Calculations on a (100)-oriented surface of manganese selenite (Pnma, orthorhombic) (d_slab = 6.0 Å) with DFT (PBEsol) (remark: not the ground state) yield a maximum atom-resolved spin moment of 3.936 μ_B.